First-principles data

According to HSE06, PdRb2Te (Cmcm, #63) has a formation energy of -0.8 eV atom⁻¹.
According to vdW-DF3-opt2, AsBr2Y2 (R-3m, #166) has a formation energy of -1.8 eV atom⁻¹.
According to r2SCAN+rVV10, NNaO2W (C2/c, #15) has a formation energy of -1.7 eV atom⁻¹.
According to r2SCAN, Al2NZr6 (Fm-3m, #225) has a formation energy of -0.6 eV atom⁻¹.
At the r2SCAN+rVV10 level, B2BeC4N2 (P-3m1, #164) shows a formation energy of -0.4 eV atom⁻¹.
At the r2SCAN level, AsLi2Rh3 (P4/nmm, #129) shows a formation energy of -0.4 eV atom⁻¹.
At the r2SCAN level, N8Sc5TiZr2 (R-3m, #166) shows a formation energy of -2.1 eV atom⁻¹.
According to r2SCAN, ScSeTe (C2/m, #12) has a formation energy of -1.4 eV atom⁻¹.
According to r2SCAN, AsIn3Se (R3m, #160) has a formation energy of -0.3 eV atom⁻¹.
At the r2SCAN level, La2Y (Cmcm, #63) shows a formation energy of 0.0 eV atom⁻¹.
At the HSE06 level, O8SnTi3 (Immm, #71) shows a formation energy of -2.8 eV atom⁻¹.
According to r2SCAN, Al3LaO8Pb2 (Pn-3m, #224) has a formation energy of -2.8 eV atom⁻¹.
At the HSE06 level, Hf3O8Rb2 (P-1, #2) shows a formation energy of -2.8 eV atom⁻¹.
According to HSE06, HfN4O8Ta4Ti (P2_1, #4) has a formation energy of -2.5 eV atom⁻¹.
At the r2SCAN level, CaNd6Sc7Te14 (R-3, #148) shows a formation energy of -1.5 eV atom⁻¹.
At the r2SCAN level, MgMo4O14Sr (P-1, #2) shows a formation energy of -2.4 eV atom⁻¹.
According to r2SCAN+rVV10, BaSrErSbO6 (Cm) has a formation energy of -3.0 eV atom⁻¹.
At the HSE06 level, MnSe (manganese(II) selenide) (P6_3/mmc, #194) shows a formation energy of -1.0 eV atom⁻¹. Experiment gives MnSe (cubic, Fm-3m) a formation enthalpy of -149 kJ/mol (298 K).
According to r2SCAN, FGeO3Tb (Cmc2_1, #36) has a formation energy of -2.9 eV atom⁻¹.
According to r2SCAN+rVV10, (NF3)(CF4) (R3m) has a formation energy of -1.4 eV atom⁻¹.
According to rev-vdW-DF2, tetragonal YC2 (I4/mmm) has a formation energy of -0.3 eV atom⁻¹. As measured, it has a formation enthalpy of -26 kcal/mol (298.15 K).
According to r2SCAN, AlPtTm4 (F-43m, #216) has a formation energy of -0.7 eV atom⁻¹.
At the r2SCAN+rVV10 level, Ag4S5 (P3m1, #156) (non-spin-polarized) shows a formation energy of 0.2 eV atom⁻¹.
At the HSE06 level, AlBe8LiMg2N8 (P312, #149) shows a formation energy of -1.1 eV atom⁻¹.